interstitial O2 in a-InGaZnO with In:Ga:Zn = 1:3:6, cavity-adjacent position occupied in the 0 charge state by spin-triplet O2, both O atoms uncoordinated by metal, εF at the CBM, chemical potential taken from O2 gas by DD-PBE0 (remark: a learned potential made the glass; not checked against measurements, and a related check on crystals missed; without dispersion; one site in one model) -> formation energy (charge 0) 0.55 eV, formation energy (charge -1) -0.29 eV, formation energy (charge -2) -1.33 eV
interstitial O in a-InGaZnO4 cooled at a rate of 270 K ps⁻¹, average over sites, Fermi energy at the conduction band bottom, with respect to ½O2 by HISS (remark: a learned potential made the glass; not checked against measurements, and a related check on crystals missed) -> formation energy (charge 0) 0.84 eV, formation energy (charge -2) -2.04 eV